Calculated properties

calcium cadmium nitride Ca<sub>2</sub>CdN<sub>2</sub> [I4/mmm] | r2SCAN's harmonic phonons, and in part a learned potential's expansion of a structure that it relaxed and DFT didn't | zero-point renormalization of the band gap (r2SCAN phonons): -132 meV | E<sub>g</sub>(300 K) − E<sub>g</sub>(static) with r2SCAN phonons: -137 meV | band gap temperature coefficient near 300 K (r2SCAN phonons): -0.08 meV/K